Calculated properties

At the optB88-vdW level, Sr2YAgS4 in P2/m shows a calculated band gap of 0.9 eV.
According to r2SCAN, KSSeTl in Ima2, #46 (+0.75% uniaxial strain along [010]) has a volume of 28 Å³ per atom.
At the SevenNet-0 (machine-learned potential) level, Bi<sub>2</sub>NbO<sub>8</sub>Ta in C2, #5 shows a transverse acoustic velocity v<sub>T</sub> in polycrystalline form of 2.184 km/s and a Debye temperature from elastic wave velocities of 306.3 K.
At the HISS level, Cl<sub>6</sub>CsLaNa<sub>2</sub> in R3, #146 shows a CBM effective mass of 0.49 m_e.